First-principles data

Calculations on Mn2RuGe (space group F-43m) with DFT (r2SCAN) yield a mean energy of a set of vacancies of -0.26 eV.

With DFT (PBEsol), we obtain for HfZn2Al (space group P4/mmm) a mean energy of a set of vacancies of 2.06 eV.

Calculations on CoNiSi3 (space group P63mc) with DFT (r2SCAN) yield a mean energy of a set of vacancies of 1.86 eV.

Calculations on Sr2AlGe3 (space group P3m1) with DFT (r2SCAN) yield a mean energy of a set of vacancies of 0.49 eV.